First-principles data

When the (11-20) surface of La2Ni2I (space group P-6m2) (8.1 Å film) is calculated with DFT-r2SCAN, the work function is 2.96 eV. We ran DFT-r2SCAN on a (001) slab of ferrite (elemental iron) (thickness t = 4.2 Å) and found that its work function is 3.70 eV. Experiment gives it a work function of 4.4 eV ((001) face, approximate value). We ran DFT-r2SCAN on a (101) slab of Zr$_{2}$Ni (space group I4/mcm, #140) (thickness t = 4.0 Å) and found that its work function is 3.57 eV. When a (11$\bar{2}$0) slab of ordered Ta$_{0.5}$Nb$_{0.5}$N (space group P$\bar{6}$m2, #187) (thickness t = 7.4 Å) is calculated with r2SCAN+SOC, the work function is 4.04 eV. We ran optB88-vdW on a (010) slab of PtNiGeSi (space group P2$_{1}$/m, #11) (thickness t = 5.3 Å) and found that its work function is 4.76 eV. When a (100) film of vanadium(IV) oxide (around 9 angstroms thick, outermost oxygen swapped out for selenium) is calculated with AM05, the work function is 5.10 eV. When a (110) slab of NiCuSe$_{2}$S$_{2}$ (space group P2/m, #10) (thickness t = 11.6 Å) is calculated with DFT-PBE, the work function is 4.98 eV. We ran PW91 on a (001) slab of ordered Zr$_{0.2}$Ti$_{0.8}$N (space group I4/m, #87) (thickness t = 8.6 Å) and found that its work function is 2.45 eV. When a (311) slab of PdAl$_{2}$ (space group Fm$\bar{3}$m, #225) (thickness t = 8.9 Å) is calculated with r2SCAN+rVV10, the work function is 4.42 eV. When a (001) slab of PdSn$_{4}$ (space group Ccce, #68) (thickness t = 12.8 Å) is calculated with DFT-r2SCAN, the work function is 4.39 eV. We ran DFT-PBEsol on the (11-20) surface of WC-type VN (space group P-6m2) (4.1 Å film) and found that its work function is 4.06 eV. Measurements on VN (Fm-3m) find a work function of 3.56 eV. When a (111) slab of gold (thickness t = 9.5 Å) is calculated with DFT-r2SCAN, the work function is 5.14 eV. When it is measured, the work function is 5.3 eV (single crystal, (111) face).